- Y₄IrCu₃ [Pmm2, orthorhombic], neutral yttrium monovacancy (VY): r²SCAN net magnetic moment of the vacancy supercell relative to the pristine supercell 0.00 μB
- YTiNbO₆ [P2₁/c, monoclinic], neutral oxygen monovacancy (VO): r2SCAN+U net magnetic moment of the vacancy supercell relative to the pristine supercell 0.00 μB
- SrPb₃S₄ [Pm3̄m, cubic], neutral sulfur monovacancy (VS): r2SCAN+rVV10 net magnetic moment of the vacancy supercell relative to the pristine supercell 0.00 μB
- hafnium oxysulfide [P2₁3, cubic], neutral hafnium monovacancy (VHf): r²SCAN net magnetic moment of the vacancy supercell relative to the pristine supercell 0.00 μB
- stannite CuZn₂InSe₄, neutral selenium monovacancy (VSe): r²SCAN net magnetic moment of the vacancy supercell relative to the pristine supercell 0.00 μB
- magnesium zirconium trioxide [R3̄, rhombohedral], neutral magnesium monovacancy (VMg): r²SCAN net magnetic moment of the vacancy supercell relative to the pristine supercell 0.00 μB
- Sc2PtGe [Amm2], neutral Pt vacancy: r²SCAN net magnetic moment of the vacancy supercell relative to the pristine supercell 0.00 μB
- ordered Sb₂Se₁.₅S₁.₅ [P2₁/m, monoclinic], neutral selenium monovacancy (VSe): r2SCAN+rVV10 net magnetic moment of the vacancy supercell relative to the pristine supercell 0.00 μB
- Ga₄Al₂O₉ [P3̄c1, trigonal], neutral oxygen monovacancy (VO): r²SCAN net magnetic moment of the vacancy supercell relative to the pristine supercell 0.00 μB
- ordered Sn₀.₅Ge₀.₅O₂ [Cmmm, orthorhombic], neutral oxygen monovacancy (VO): HSE net magnetic moment of the vacancy supercell relative to the pristine supercell 0.00 μB
- CsNaCdS2 [I-4m2], neutral S vacancy: HSE net magnetic moment of the vacancy supercell relative to the pristine supercell 0.00 μB
- Zn₃Se₂S [Cc, monoclinic], neutral zinc monovacancy (VZn): r²SCAN net magnetic moment of the vacancy supercell relative to the pristine supercell 1.45 μB
- CaFe₂Si₂ [I4/mmm, tetragonal], neutral iron monovacancy (VFe): r²SCAN net magnetic moment of the vacancy supercell relative to the pristine supercell 2.07 μB
- Na₂GeS₃ [P2₁/c, monoclinic], neutral sulfur monovacancy (VS): r²SCAN net magnetic moment of the vacancy supercell relative to the pristine supercell 0.00 μB
- K₂Zn₃Te₄ [Ibam, orthorhombic], neutral zinc monovacancy (VZn): r2SCAN+rVV10 net magnetic moment of the vacancy supercell relative to the pristine supercell 0.00 μB
- clinopyroxene MgGeO3 [C2/c], neutral Mg vacancy: r²SCAN net magnetic moment of the vacancy supercell relative to the pristine supercell 0.00 μB